Compound  Theory  Closest Ir(ads)–Al(surf) contact [Å]  Shortest Ir(adsorbate)–Ir(surface) bond length [Å]  Internal Ir-I bond length of the adsorbate [Å]
IrI/IrAl(110) with mixed Al/Ir termination  rev-vdW-DF2  2.36  2.64  2.51